Relaxed structures from a DFT study of Ru at the coincidence interface of Mo(110) with Ru(0001)

They can include metastable forms and reference structures, such as a clean host or a free molecule. Learned potentials proposed many of the starting structures, and made any amorphous part.

A periodic cell (Mo89Ru65), relaxed in r2SCAN with the first 31 atoms held:
154
Lattice="-5.4571 -7.7175 0 11.8238 -2.5725 0 -0.0549 -0.0776 21.9907" pbc="T T T"
Ru -0.762 -8.306 18.39
Ru -5.352 -7.652 18.4
Ru 6.519 -7.525 18.443
Ru 1.784 -7.045 18.424
Ru 4.373 -6.079 18.427
Ru -0.421 -5.485 18.424
Ru 6.842 -4.699 18.4
Ru 9.372 -3.754 18.443
Ru 4.514 -3.25 18.439
Ru -0.374 -2.723 18.427
Ru 2.247 -1.646 18.439
Ru 4.053 -8.742 18.524
Ru -2.884 -6.584 18.488
Ru 9.046 -6.485 18.524
Ru 7.026 -2.016 18.488
Ru 2.083 -4.283 18.559
Mo -3.232 -7.916 20.695
Mo 2.267 -7.928 20.73
Mo 4.991 -7.882 20.741
Mo 7.729 -7.918 20.704
Mo -0.415 -7.815 20.73
Mo 1.317 -5.367 20.724
Mo 6.768 -5.431 20.709
Mo -1.415 -5.324 20.73
Mo 4.039 -5.251 20.724
Mo 9.545 -5.314 20.741
Mo 0.518 -2.761 20.724
Mo 5.887 -2.788 20.695
Mo 11.262 -2.821 20.709
Mo 3.181 -2.73 20.727
Mo 8.598 -2.744 20.704
Mo 1.391 -9.125 0.95
Mo 4.114 -9.131 0.959
Mo 6.841 -9.133 0.953
Mo -2.252 -6.55 0.95
Mo 5.935 -6.558 0.965
Mo 8.659 -6.556 0.959
Mo 0.485 -6.544 0.979
Mo 3.205 -6.544 0.966
Mo -0.422 -3.978 0.965
Mo 2.302 -3.971 0.97
Mo 5.031 -3.976 0.954
Mo 7.749 -3.987 0.953
Mo 10.479 -3.983 0.965
Mo 1.39 -1.399 0.955
Mo 4.124 -1.396 0.952
Mo -3.162 -7.844 3.184
Mo -0.432 -7.84 3.182
Mo 2.297 -7.845 3.184
Mo 5.02 -7.844 3.186
Mo 7.749 -7.847 3.182
Mo -1.346 -5.269 3.183
Mo 1.387 -5.269 3.19
Mo 4.117 -5.268 3.184
Mo 6.841 -5.275 3.18
Mo 9.572 -5.275 3.187
Mo 0.477 -2.694 3.185
Mo 3.207 -2.694 3.186
Mo 5.932 -2.699 3.184
Mo 8.659 -2.702 3.182
Mo 11.385 -2.702 3.18
Mo 1.382 -9.137 5.41
Mo 4.105 -9.133 5.414
Mo 6.837 -9.139 5.412
Mo -2.256 -6.563 5.41
Mo 0.472 -6.563 5.413
Mo 3.197 -6.557 5.422
Mo 5.925 -6.566 5.414
Mo 8.661 -6.568 5.414
Mo -0.429 -3.991 5.422
Mo 2.296 -3.984 5.413
Mo 5.021 -3.992 5.413
Mo 7.746 -3.993 5.411
Mo 10.476 -3.996 5.414
Mo 1.38 -1.417 5.413
Mo 4.109 -1.42 5.409
Mo -3.165 -7.855 7.648
Mo -0.443 -7.859 7.597
Mo 5.005 -7.854 7.628
Mo 7.747 -7.862 7.63
Mo 1.388 -5.269 7.647
Mo 6.832 -5.293 7.634
Mo 9.568 -5.293 7.625
Mo 5.926 -2.706 7.648
Mo 8.648 -2.711 7.631
Mo 11.374 -2.718 7.637
Mo 2.279 -7.847 7.651
Mo -1.34 -5.288 7.652
Mo 4.103 -5.279 7.652
Mo 0.475 -2.711 7.653
Mo 3.207 -2.696 7.652
Mo 6.814 -9.172 9.847
Ru 0.407 -6.66 9.777
Mo 7.725 -4.026 9.845
Mo 4.203 -1.284 9.848
Mo 1.425 -9.225 9.882
Mo 4.112 -9.101 9.864
Mo 5.936 -6.675 9.86
Mo -2.351 -6.552 9.88
Mo 3.175 -6.51 9.876
Mo 8.687 -6.548 9.863
Mo -0.376 -3.996 9.875
Mo 2.293 -3.994 9.886
Mo 4.996 -4.01 9.882
Mo 10.37 -4.028 9.86
Mo 1.379 -1.446 9.885
Ru 8.081 -7.758 12.035
Ru 1.158 -5.591 12.043
Ru 8.631 -2.358 12.037
Ru 0.829 -8.269 12.113
Ru -3.867 -7.839 12.11
Ru -1.258 -6.793 12.114
Ru 3.647 -4.581 12.135
Ru 6.167 -3.358 12.107
Ru 1.279 -2.908 12.134
Ru 3.752 -1.914 12.147
Ru 5.666 -8.865 12.164
Ru 3.4 -7.337 12.163
Ru 5.873 -5.982 12.181
Ru 8.39 -5.005 12.164
Ru -1.241 -4.055 12.158
Ru -0.786 -1.273 12.181
Ru -0.727 -8.257 14.208
Ru 6.564 -7.537 14.247
Ru 1.803 -7.065 14.225
Ru -2.931 -6.58 14.239
Ru -0.449 -5.471 14.223
Ru 9.343 -3.715 14.247
Ru 4.547 -3.266 14.247
Ru 7.045 -2.059 14.239
Ru 2.217 -1.619 14.247
Ru 6.387 -10.255 14.262
Ru 4.067 -8.739 14.285
Ru 9.044 -6.469 14.284
Ru 4.302 -5.994 14.256
Ru 6.841 -4.789 14.261
Ru 2.048 -4.333 14.253
Ru -0.269 -2.761 14.256
Ru 5.649 -8.835 16.343
Ru 0.871 -8.355 16.325
Ru -3.824 -7.879 16.302
Ru 8.142 -7.753 16.322
Ru 3.369 -7.284 16.349
Ru -1.354 -6.782 16.324
Ru 5.917 -6.085 16.341
Ru 1.145 -5.607 16.291
Ru 8.426 -5.011 16.343
Ru 3.625 -4.555 16.332
Ru -1.177 -4.069 16.348
Ru 6.118 -3.334 16.3
Ru 1.311 -2.919 16.332
Ru 8.613 -2.299 16.322
Ru 3.811 -1.836 16.307
Ru -0.897 -1.268 16.341

A periodic cell (Mo89Ru65), relaxed in r2SCAN with the first 31 atoms held:
154
Lattice="-5.4571 -7.7175 0 11.8238 -2.5725 0 -0.0549 -0.0776 21.9907" pbc="T T T"
Ru -0.762 -8.306 18.39
Ru -5.352 -7.652 18.4
Ru 6.519 -7.525 18.443
Ru 1.784 -7.045 18.424
Ru 4.373 -6.079 18.427
Ru -0.421 -5.485 18.424
Ru 6.842 -4.699 18.4
Ru 9.372 -3.754 18.443
Ru 4.514 -3.25 18.439
Ru -0.374 -2.723 18.427
Ru 2.247 -1.646 18.439
Ru 4.053 -8.742 18.524
Ru -2.884 -6.584 18.488
Ru 9.046 -6.485 18.524
Ru 7.026 -2.016 18.488
Ru 2.083 -4.283 18.559
Mo -3.232 -7.916 20.695
Mo 2.267 -7.928 20.73
Mo 4.991 -7.882 20.741
Mo 7.729 -7.918 20.704
Mo -0.415 -7.815 20.73
Mo 1.317 -5.367 20.724
Mo 6.768 -5.431 20.709
Mo -1.415 -5.324 20.73
Mo 4.039 -5.251 20.724
Mo 9.545 -5.314 20.741
Mo 0.518 -2.761 20.724
Mo 5.887 -2.788 20.695
Mo 11.262 -2.821 20.709
Mo 3.181 -2.73 20.727
Mo 8.598 -2.744 20.704
Mo 1.391 -9.126 0.949
Mo -2.253 -6.55 0.948
Mo 4.115 -9.132 0.958
Mo 6.842 -9.134 0.953
Mo 5.934 -6.559 0.963
Mo 8.658 -6.556 0.958
Mo 0.485 -6.544 0.978
Mo 3.206 -6.544 0.968
Mo -0.422 -3.978 0.967
Mo 2.303 -3.971 0.969
Mo 5.032 -3.976 0.952
Mo 7.748 -3.987 0.953
Mo 10.478 -3.983 0.963
Mo 1.391 -1.399 0.954
Mo 4.124 -1.396 0.95
Mo -3.162 -7.846 3.185
Mo -0.432 -7.84 3.179
Mo 2.298 -7.847 3.18
Mo 5.022 -7.846 3.187
Mo 7.748 -7.848 3.181
Mo -1.348 -5.269 3.179
Mo 1.387 -5.268 3.192
Mo 4.118 -5.271 3.182
Mo 6.838 -5.275 3.178
Mo 9.569 -5.274 3.187
Mo 0.475 -2.694 3.183
Mo 3.207 -2.696 3.183
Mo 5.931 -2.699 3.184
Mo 8.659 -2.703 3.181
Mo 11.386 -2.704 3.178
Mo 1.381 -9.138 5.407
Mo 4.109 -9.139 5.408
Mo 6.84 -9.145 5.415
Mo -2.258 -6.564 5.407
Mo 0.474 -6.559 5.397
Mo 3.203 -6.562 5.416
Mo 5.926 -6.569 5.415
Mo 8.655 -6.566 5.407
Mo -0.436 -3.988 5.416
Mo 2.291 -3.993 5.406
Mo 5.017 -3.99 5.416
Mo 7.741 -3.991 5.414
Mo 10.472 -3.996 5.416
Mo 1.383 -1.42 5.415
Mo 4.112 -1.416 5.418
Mo -3.168 -7.864 7.649
Mo 2.283 -7.86 7.637
Mo 5.008 -7.861 7.625
Mo 7.752 -7.869 7.635
Mo -0.428 -7.839 7.591
Mo -1.354 -5.288 7.638
Mo 1.38 -5.281 7.634
Mo 6.83 -5.294 7.636
Mo 9.56 -5.293 7.623
Mo 0.475 -2.711 7.649
Mo 3.196 -2.71 7.649
Mo 5.919 -2.71 7.648
Mo 8.64 -2.709 7.637
Mo 11.375 -2.72 7.638
Mo 4.104 -5.279 7.65
Ru 4.152 -1.357 9.693
Mo 6.828 -9.171 9.845
Mo 0.413 -6.653 9.823
Mo 7.718 -4.014 9.844
Mo 1.383 -9.226 9.894
Mo 4.112 -9.101 9.866
Mo 5.941 -6.677 9.86
Mo -2.335 -6.592 9.893
Mo 3.173 -6.516 9.869
Mo 8.687 -6.548 9.864
Mo -0.384 -4.001 9.867
Mo 2.29 -3.993 9.888
Mo 5.005 -4.043 9.893
Mo 10.369 -4.025 9.861
Mo 1.341 -1.448 9.897
Ru 8.086 -7.757 12.036
Ru 1.162 -5.585 12.018
Ru 8.631 -2.354 12.036
Ru 0.824 -8.284 12.148
Ru -3.868 -7.837 12.114
Ru -1.271 -6.8 12.149
Ru 3.647 -4.568 12.131
Ru 6.17 -3.358 12.112
Ru 1.291 -2.903 12.132
Ru 3.782 -1.874 12.102
Ru 5.666 -8.864 12.159
Ru 3.406 -7.332 12.166
Ru 5.868 -5.985 12.186
Ru 8.39 -5.003 12.159
Ru -1.237 -4.048 12.161
Ru -0.786 -1.277 12.187
Ru -0.732 -8.263 14.22
Ru 6.565 -7.538 14.249
Ru 1.808 -7.064 14.227
Ru -2.938 -6.578 14.248
Ru -0.449 -5.467 14.227
Ru 9.342 -3.714 14.248
Ru 4.534 -3.249 14.232
Ru 7.05 -2.063 14.247
Ru 2.237 -1.625 14.232
Ru 6.386 -10.255 14.262
Ru 4.07 -8.735 14.286
Ru 9.046 -6.465 14.285
Ru 4.301 -5.988 14.259
Ru 6.841 -4.789 14.26
Ru 2.048 -4.332 14.261
Ru -0.265 -2.76 14.259
Ru 5.649 -8.835 16.344
Ru 0.872 -8.354 16.326
Ru -3.823 -7.884 16.3
Ru 8.142 -7.751 16.323
Ru -1.354 -6.78 16.325
Ru 5.916 -6.084 16.338
Ru 1.145 -5.608 16.291
Ru 8.426 -5.01 16.344
Ru 3.627 -4.551 16.331
Ru 6.113 -3.334 16.298
Ru 1.314 -2.916 16.331
Ru 8.615 -2.297 16.324
Ru 3.812 -1.836 16.31
Ru -0.897 -1.268 16.338
Ru 3.369 -7.282 16.351
Ru -1.175 -4.068 16.35

A periodic cell (Mo89Ru65), relaxed in r2SCAN with the first 31 atoms held:
154
Lattice="-5.4571 -7.7175 0 11.8238 -2.5725 0 -0.0549 -0.0776 21.9907" pbc="T T T"
Ru -0.762 -8.306 18.39
Ru -5.352 -7.652 18.4
Ru 6.519 -7.525 18.443
Ru 1.784 -7.045 18.424
Ru 4.373 -6.079 18.427
Ru -0.421 -5.485 18.424
Ru 6.842 -4.699 18.4
Ru 9.372 -3.754 18.443
Ru 4.514 -3.25 18.439
Ru -0.374 -2.723 18.427
Ru 2.247 -1.646 18.439
Ru 4.053 -8.742 18.524
Ru -2.884 -6.584 18.488
Ru 9.046 -6.485 18.524
Ru 7.026 -2.016 18.488
Ru 2.083 -4.283 18.559
Mo -3.232 -7.916 20.695
Mo 2.267 -7.928 20.73
Mo 4.991 -7.882 20.741
Mo 7.729 -7.918 20.704
Mo -0.415 -7.815 20.73
Mo 1.317 -5.367 20.724
Mo 6.768 -5.431 20.709
Mo -1.415 -5.324 20.73
Mo 4.039 -5.251 20.724
Mo 9.545 -5.314 20.741
Mo 0.518 -2.761 20.724
Mo 5.887 -2.788 20.695
Mo 11.262 -2.821 20.709
Mo 3.181 -2.73 20.727
Mo 8.598 -2.744 20.704
Mo 1.396 -9.119 0.952
Mo 4.119 -9.125 0.957
Mo 6.849 -9.128 0.954
Mo 5.941 -6.552 0.966
Mo 8.665 -6.552 0.959
Mo -2.247 -6.544 0.95
Mo 0.491 -6.538 0.98
Mo 3.212 -6.539 0.966
Mo -0.416 -3.973 0.964
Mo 2.31 -3.966 0.973
Mo 5.038 -3.97 0.952
Mo 7.753 -3.981 0.951
Mo 10.486 -3.978 0.966
Mo 1.398 -1.395 0.952
Mo 4.131 -1.389 0.953
Mo -3.15 -7.835 3.187
Mo -0.427 -7.825 3.19
Mo 2.307 -7.833 3.183
Mo 5.034 -7.835 3.186
Mo 7.761 -7.838 3.188
Mo -1.335 -5.259 3.185
Mo 1.399 -5.259 3.188
Mo 4.134 -5.262 3.193
Mo 6.852 -5.264 3.176
Mo 9.584 -5.262 3.179
Mo 0.49 -2.685 3.187
Mo 3.22 -2.685 3.183
Mo 5.942 -2.687 3.184
Mo 8.67 -2.692 3.182
Mo 11.397 -2.695 3.171
Mo 1.399 -9.122 5.407
Mo 4.131 -9.122 5.405
Mo 6.851 -9.133 5.402
Mo 5.96 -6.565 5.433
Mo -2.26 -6.536 5.431
Mo 0.487 -6.544 5.412
Mo 3.222 -6.547 5.414
Mo 8.677 -6.539 5.396
Mo -0.419 -3.977 5.417
Mo 2.312 -3.971 5.417
Mo 5.042 -3.979 5.41
Mo 7.761 -3.981 5.41
Mo 10.492 -3.982 5.412
Mo 1.397 -1.4 5.412
Mo 4.125 -1.398 5.419
Ru 7.767 -7.852 7.643
Mo -3.147 -7.849 7.65
Mo -0.419 -7.829 7.612
Mo 2.313 -7.834 7.632
Mo 5.021 -7.843 7.627
Mo -1.323 -5.256 7.635
Mo 1.416 -5.258 7.632
Mo 4.138 -5.263 7.643
Mo 6.856 -5.267 7.633
Mo 9.574 -5.286 7.615
Mo 0.492 -2.689 7.646
Mo 3.229 -2.688 7.643
Mo 5.943 -2.686 7.641
Mo 8.671 -2.695 7.626
Mo 11.404 -2.688 7.628
Mo 5.998 -6.676 9.819
Mo 0.467 -6.584 9.821
Mo -2.307 -6.546 9.834
Mo 7.746 -3.994 9.835
Mo 1.424 -9.175 9.863
Mo 6.835 -9.195 9.861
Mo 4.137 -9.088 9.857
Mo 3.235 -6.488 9.878
Mo 8.728 -6.518 9.877
Mo -0.364 -3.965 9.864
Mo 2.314 -3.988 9.888
Mo 5.022 -3.999 9.878
Mo 10.393 -4.003 9.852
Mo 1.399 -1.438 9.879
Mo 4.193 -1.309 9.855
Ru 8.084 -7.758 12.013
Ru 1.149 -5.588 12.034
Ru 8.628 -2.361 12.028
Ru 0.812 -8.302 12.139
Ru -3.875 -7.83 12.108
Ru -1.294 -6.811 12.13
Ru 3.641 -4.581 12.134
Ru 6.169 -3.362 12.1
Ru 1.268 -2.909 12.131
Ru 5.664 -8.856 12.151
Ru 3.371 -7.354 12.168
Ru 5.845 -5.998 12.162
Ru 8.381 -5.006 12.151
Ru -1.246 -4.069 12.159
Ru 3.736 -1.921 12.154
Ru -0.804 -1.282 12.188
Ru -0.74 -8.264 14.224
Ru 6.56 -7.536 14.238
Ru 1.79 -7.068 14.229
Ru -2.937 -6.58 14.238
Ru -0.454 -5.478 14.226
Ru 6.83 -4.798 14.25
Ru 9.336 -3.717 14.242
Ru 4.544 -3.272 14.249
Ru 7.041 -2.063 14.241
Ru 6.379 -10.255 14.259
Ru 4.065 -8.743 14.286
Ru 9.037 -6.468 14.281
Ru 4.291 -6 14.251
Ru 2.046 -4.331 14.266
Ru -0.275 -2.766 14.257
Ru 2.205 -1.623 14.253
Ru 5.648 -8.835 16.34
Ru 0.867 -8.359 16.328
Ru -3.83 -7.878 16.302
Ru 8.138 -7.753 16.318
Ru 3.366 -7.285 16.348
Ru -1.36 -6.782 16.327
Ru 5.911 -6.089 16.337
Ru 1.139 -5.61 16.292
Ru 8.42 -5.012 16.339
Ru 3.624 -4.559 16.335
Ru -1.182 -4.07 16.347
Ru 10.922 -3.842 16.34
Ru 6.118 -3.339 16.299
Ru 1.305 -2.921 16.337
Ru 8.61 -2.301 16.321
Ru 3.807 -1.84 16.306

A periodic cell (Mo89Ru65), relaxed in r2SCAN with the first 31 atoms held:
154
Lattice="-5.4571 -7.7175 0 11.8238 -2.5725 0 -0.0549 -0.0776 21.9907" pbc="T T T"
Ru -0.762 -8.306 18.39
Ru -5.352 -7.652 18.4
Ru 6.519 -7.525 18.443
Ru 1.784 -7.045 18.424
Ru 4.373 -6.079 18.427
Ru -0.421 -5.485 18.424
Ru 6.842 -4.699 18.4
Ru 9.372 -3.754 18.443
Ru 4.514 -3.25 18.439
Ru -0.374 -2.723 18.427
Ru 2.247 -1.646 18.439
Ru 4.053 -8.742 18.524
Ru -2.884 -6.584 18.488
Ru 9.046 -6.485 18.524
Ru 7.026 -2.016 18.488
Ru 2.083 -4.283 18.559
Mo -3.232 -7.916 20.695
Mo 2.267 -7.928 20.73
Mo 4.991 -7.882 20.741
Mo 7.729 -7.918 20.704
Mo -0.415 -7.815 20.73
Mo 1.317 -5.367 20.724
Mo 6.768 -5.431 20.709
Mo -1.415 -5.324 20.73
Mo 4.039 -5.251 20.724
Mo 9.545 -5.314 20.741
Mo 0.518 -2.761 20.724
Mo 5.887 -2.788 20.695
Mo 11.262 -2.821 20.709
Mo 3.181 -2.73 20.727
Mo 8.598 -2.744 20.704
Mo 1.397 -9.119 0.948
Mo -2.247 -6.542 0.947
Mo 4.119 -9.124 0.959
Mo 6.846 -9.126 0.955
Mo 5.939 -6.55 0.965
Mo 0.491 -6.537 0.981
Mo 3.211 -6.537 0.966
Mo 8.665 -6.549 0.958
Mo -0.417 -3.971 0.965
Mo 2.307 -3.965 0.972
Mo 5.038 -3.969 0.951
Mo 7.754 -3.98 0.955
Mo 10.484 -3.976 0.964
Mo 1.395 -1.391 0.952
Mo 4.13 -1.389 0.954
Mo -3.151 -7.832 3.186
Mo -0.423 -7.828 3.175
Mo 2.306 -7.831 3.184
Mo 5.025 -7.827 3.192
Mo 7.76 -7.834 3.18
Mo -1.334 -5.257 3.184
Mo 1.398 -5.255 3.194
Mo 4.126 -5.255 3.186
Mo 6.85 -5.262 3.176
Mo 9.588 -5.264 3.192
Mo 0.488 -2.681 3.186
Mo 3.219 -2.678 3.176
Mo 5.941 -2.684 3.185
Mo 8.669 -2.689 3.18
Mo 11.396 -2.689 3.176
Mo 1.396 -9.114 5.41
Mo 4.121 -9.115 5.405
Mo 6.854 -9.121 5.408
Mo 0.484 -6.551 5.4
Mo -2.238 -6.542 5.409
Mo 3.198 -6.524 5.436
Mo 5.938 -6.545 5.412
Mo 8.675 -6.547 5.405
Mo -0.398 -3.982 5.437
Mo 2.314 -3.957 5.404
Mo 5.032 -3.973 5.411
Mo 7.759 -3.972 5.407
Mo 10.494 -3.979 5.412
Mo 1.396 -1.4 5.411
Mo 4.127 -1.396 5.419
Mo -3.148 -7.834 7.641
Mo -0.408 -7.809 7.61
Mo 2.311 -7.837 7.636
Mo 5.025 -7.833 7.62
Mo 7.76 -7.837 7.626
Mo -1.341 -5.255 7.635
Mo 4.138 -5.255 7.648
Mo 6.857 -5.271 7.63
Mo 9.584 -5.267 7.617
Ru 1.419 -5.228 7.649
Mo 3.215 -2.689 7.639
Mo 5.942 -2.683 7.641
Mo 8.671 -2.694 7.626
Mo 11.389 -2.687 7.631
Mo 0.489 -2.673 7.651
Mo 6.848 -9.141 9.839
Mo 0.456 -6.594 9.828
Mo 3.202 -6.469 9.845
Mo -0.349 -3.963 9.841
Mo 7.745 -3.986 9.837
Mo 1.42 -9.17 9.86
Mo 4.128 -9.077 9.86
Mo 5.957 -6.651 9.857
Mo -2.293 -6.543 9.86
Mo 8.708 -6.525 9.86
Mo 5.019 -3.99 9.871
Mo 10.392 -3.999 9.859
Mo 2.328 -3.945 9.911
Mo 1.393 -1.421 9.874
Mo 4.19 -1.305 9.851
Ru 8.078 -7.762 12.024
Ru 1.151 -5.597 12.021
Ru 8.629 -2.361 12.026
Ru 0.811 -8.305 12.14
Ru -3.877 -7.837 12.106
Ru 3.377 -7.347 12.15
Ru -1.288 -6.818 12.141
Ru 3.647 -4.59 12.125
Ru -1.242 -4.077 12.144
Ru 6.17 -3.365 12.103
Ru 1.268 -2.911 12.125
Ru 5.664 -8.872 12.153
Ru 5.859 -5.999 12.188
Ru 8.381 -5.007 12.154
Ru 3.74 -1.928 12.151
Ru -0.799 -1.288 12.19
Ru -0.737 -8.27 14.228
Ru 6.559 -7.544 14.244
Ru 1.796 -7.07 14.225
Ru -2.938 -6.585 14.242
Ru -0.453 -5.478 14.224
Ru 9.337 -3.72 14.245
Ru 4.543 -3.275 14.248
Ru 7.043 -2.066 14.241
Ru 2.207 -1.625 14.249
Ru 6.381 -10.259 14.258
Ru 4.065 -8.741 14.28
Ru 9.042 -6.472 14.279
Ru 4.291 -6.004 14.255
Ru 6.837 -4.796 14.256
Ru 2.046 -4.333 14.263
Ru -0.277 -2.773 14.255
Ru 5.645 -8.838 16.341
Ru 0.87 -8.36 16.327
Ru -3.83 -7.881 16.303
Ru 8.139 -7.754 16.318
Ru 3.365 -7.288 16.349
Ru -1.359 -6.783 16.327
Ru 5.912 -6.089 16.339
Ru 1.141 -5.612 16.289
Ru 8.423 -5.016 16.341
Ru 3.624 -4.561 16.334
Ru -1.18 -4.072 16.349
Ru 6.117 -3.339 16.301
Ru 1.305 -2.921 16.334
Ru 8.612 -2.301 16.319
Ru 3.806 -1.843 16.308
Ru -0.9 -1.272 16.338

A periodic cell (Mo89Ru65), relaxed in r2SCAN with the first 31 atoms held:
154
Lattice="-5.4571 -7.7175 0 11.8238 -2.5725 0 -0.0549 -0.0776 21.9907" pbc="T T T"
Ru -0.762 -8.306 18.39
Ru -5.352 -7.652 18.4
Ru 6.519 -7.525 18.443
Ru 1.784 -7.045 18.424
Ru 4.373 -6.079 18.427
Ru -0.421 -5.485 18.424
Ru 6.842 -4.699 18.4
Ru 9.372 -3.754 18.443
Ru 4.514 -3.25 18.439
Ru -0.374 -2.723 18.427
Ru 2.247 -1.646 18.439
Ru 4.053 -8.742 18.524
Ru -2.884 -6.584 18.488
Ru 9.046 -6.485 18.524
Ru 7.026 -2.016 18.488
Ru 2.083 -4.283 18.559
Mo -3.232 -7.916 20.695
Mo 2.267 -7.928 20.73
Mo 4.991 -7.882 20.741
Mo 7.729 -7.918 20.704
Mo -0.415 -7.815 20.73
Mo 1.317 -5.367 20.724
Mo 6.768 -5.431 20.709
Mo -1.415 -5.324 20.73
Mo 4.039 -5.251 20.724
Mo 9.545 -5.314 20.741
Mo 0.518 -2.761 20.724
Mo 5.887 -2.788 20.695
Mo 11.262 -2.821 20.709
Mo 3.181 -2.73 20.727
Mo 8.598 -2.744 20.704
Mo 1.397 -9.118 0.948
Mo -2.247 -6.542 0.948
Mo 4.121 -9.125 0.961
Mo 6.848 -9.126 0.952
Mo 0.492 -6.536 0.981
Mo 3.212 -6.536 0.964
Mo 5.941 -6.55 0.965
Mo 8.664 -6.548 0.96
Mo -0.417 -3.97 0.964
Mo 2.31 -3.962 0.971
Mo 5.038 -3.968 0.953
Mo 7.754 -3.978 0.953
Mo 10.485 -3.975 0.965
Mo 1.397 -1.392 0.954
Mo 4.13 -1.388 0.953
Mo -3.149 -7.831 3.186
Mo -0.419 -7.824 3.177
Mo 2.307 -7.83 3.183
Mo 5.033 -7.83 3.183
Mo 7.761 -7.833 3.181
Mo -1.333 -5.255 3.183
Mo 1.397 -5.256 3.183
Mo 4.127 -5.254 3.184
Mo 6.844 -5.256 3.183
Mo 9.583 -5.259 3.183
Mo 0.491 -2.681 3.186
Mo 3.219 -2.68 3.187
Mo 5.941 -2.683 3.186
Mo 8.67 -2.688 3.18
Mo 11.404 -2.693 3.183
Mo 1.395 -9.116 5.409
Mo 4.126 -9.115 5.404
Mo 6.858 -9.122 5.407
Mo -2.239 -6.545 5.409
Mo 0.49 -6.54 5.412
Mo 3.217 -6.534 5.416
Mo 5.94 -6.542 5.411
Mo 8.674 -6.544 5.403
Mo -0.412 -3.967 5.416
Mo 2.307 -3.974 5.407
Mo 5.019 -3.956 5.432
Mo 7.758 -3.97 5.407
Mo 10.495 -3.976 5.412
Mo 1.416 -1.409 5.432
Mo 4.134 -1.384 5.406
Mo -3.148 -7.821 7.641
Mo -0.424 -7.836 7.611
Mo 2.314 -7.824 7.631
Mo 5.037 -7.837 7.62
Mo 7.767 -7.831 7.624
Mo 4.133 -5.262 7.648
Mo 6.85 -5.264 7.628
Mo 9.577 -5.259 7.619
Mo -1.328 -5.25 7.631
Mo 1.417 -5.23 7.631
Mo 0.483 -2.68 7.647
Mo 5.957 -2.681 7.641
Mo 8.673 -2.684 7.625
Mo 11.399 -2.691 7.63
Ru 3.22 -2.68 7.67
Mo 6.857 -9.144 9.838
Mo 0.471 -6.571 9.825
Mo 7.739 -3.98 9.838
Mo 1.422 -9.161 9.861
Mo 4.135 -9.077 9.86
Mo 5.97 -6.646 9.852
Mo -2.285 -6.537 9.86
Mo 3.227 -6.476 9.867
Mo 8.705 -6.518 9.858
Mo 2.308 -3.975 9.914
Mo 5.004 -3.966 9.851
Mo 10.394 -3.984 9.853
Mo -0.361 -3.938 9.865
Mo 1.418 -1.43 9.856
Mo 4.202 -1.287 9.862
Ru 8.077 -7.768 12.024
Ru 1.149 -5.602 12.049
Ru 8.625 -2.367 12.025
Ru 0.815 -8.311 12.145
Ru -3.88 -7.843 12.101
Ru -1.292 -6.82 12.145
Ru 3.645 -4.589 12.125
Ru 6.168 -3.37 12.098
Ru 1.271 -2.913 12.124
Ru 3.743 -1.926 12.144
Ru 5.663 -8.876 12.15
Ru 3.376 -7.357 12.159
Ru 5.852 -6.004 12.185
Ru 8.378 -5.011 12.153
Ru -1.25 -4.084 12.153
Ru -0.8 -1.297 12.187
Ru -0.738 -8.272 14.232
Ru 6.558 -7.545 14.24
Ru 1.795 -7.071 14.227
Ru -2.939 -6.587 14.238
Ru -0.453 -5.481 14.227
Ru 9.337 -3.723 14.241
Ru 4.543 -3.276 14.247
Ru 7.041 -2.068 14.238
Ru 2.208 -1.627 14.248
Ru 6.38 -10.264 14.256
Ru 4.066 -8.745 14.284
Ru 9.038 -6.472 14.283
Ru 4.29 -6.004 14.255
Ru 6.834 -4.798 14.254
Ru 2.047 -4.333 14.264
Ru -0.275 -2.775 14.255
Ru 5.647 -8.84 16.341
Ru 0.87 -8.361 16.328
Ru -3.83 -7.882 16.302
Ru 8.138 -7.756 16.317
Ru 3.366 -7.289 16.349
Ru -1.36 -6.785 16.328
Ru 5.912 -6.09 16.339
Ru 1.142 -5.612 16.293
Ru 8.422 -5.015 16.341
Ru 3.624 -4.561 16.335
Ru -1.181 -4.073 16.349
Ru 6.117 -3.34 16.3
Ru 1.305 -2.922 16.335
Ru 8.611 -2.304 16.318
Ru 3.806 -1.844 16.307
Ru -0.901 -1.273 16.339
